## InO4Pa in P2/c
DD-r2SCANH with spin-orbit coupling results
excess of the least direct gap over the band gap by DD-r2SCANH: 0.20 eV

## CaMg2Si2Sr in P4mm
DFT (r2SCAN) results
net moment: 0.00 μB per atom